Computed values

r²SCAN+rVV10 gives Bi4MnSe7 (Cm) an average QTAIM charge of Bi of 1.14 e, an average QTAIM charge of Mn of 1.18 e and an average QTAIM charge of Se of -0.82 e.
r²SCAN gives Hf7B6C3 (Cmmm) an average QTAIM charge of Hf of 1.80 e, an average QTAIM charge of B of -1.02 e and an average QTAIM charge of C of -2.17 e.
r²SCAN gives Sc₅Cu₃ intermetallic (P4/mmm) an average QTAIM charge of Sc of 1.13 e and an average QTAIM charge of Cu of -1.85 e.
r²SCAN gives Ba₃PdAu₃ intermetallic (Imm2) an average QTAIM charge of Ba of 1.26 e, an average QTAIM charge of Pd of -0.75 e and an average QTAIM charge of Au of -1.01 e.
r²SCAN gives Pd₉AgSb₂ (palladium silver antimonide) (P4/mmm) an average QTAIM charge of Pd of -0.17 e, an average QTAIM charge of Ag of 0.12 e and an average QTAIM charge of Sb of 0.70 e.
r²SCAN predicts that CaNi₅Cu₇ intermetallic (Imm2) has an average QTAIM charge of Ca of 1.38 e, an average QTAIM charge of Ni of -0.23 e and an average QTAIM charge of Cu of -0.04 e.
r²SCAN predicts that Sr2AgZn6Al (C2/m) has an average QTAIM charge of Sr of 1.38 e, an average QTAIM charge of Ag of -0.61 e, an average QTAIM charge of Zn of -0.44 e and an average QTAIM charge of Al of 0.47 e.
r²SCAN predicts that Sr₂La₂MgRu₃O₁₂ (P1) has an average QTAIM charge of Sr of 1.62 e, an average QTAIM charge of La of 2.16 e, an average QTAIM charge of Mg of 1.76 e, an average QTAIM charge of Ru of 1.82 e and an average QTAIM charge of O of -1.23 e.